r2SCAN run on Ni8In in I4/mmm, no spin finished: DOS near EF (about ±0.4 eV) = 1.871 states/eV per atom, relative energy E_rel (FM-initialized state taken as zero) = 50.04 meV per Ni atom